TASK gives a Si vacancy with added 3 H near the interface of SiO2 on the polar faces of 4H-SiC (0.7 Å deep in 4H-SiC, interface 1, Si-face (0001) 4H-SiC/SiO2) (remark: one site in one model; one charge is only metastable; the passivant doesn't stay bonded at the defect; the defect moves or rebonds away from this site; includes a wider rearrangement of the stack; its rebonding leaves an atom further out short of a bond; its depth differs with its charge; the same calculation in HSE06 missed its lab check) a transition level above valence band of 4H-SiC (+5/+4) of -0.52 eV, a transition level above valence band of 4H-SiC (+4/+1) of -0.97 eV and a transition level above valence band of 4H-SiC (+3/+1) of -1.88 eV.